Simulation summary

Within PET-OMAD-S (machine-learned potential), a neutral Nb vacancy in MoNb$_{2}$Si$_{8}$Ti (C222, No. 21) (24-atom supercell, referenced to the pure elements) is found to have a formation enthalpy of 3.4 eV. Hf$_{8}$N$_{5}$ (P-4m2, No. 115) was studied in r²SCAN+rVV10, where its density of electronic states g(E) within roughly 0.4 eV on either side of the Fermi level equals 0.432 states/eV per atom.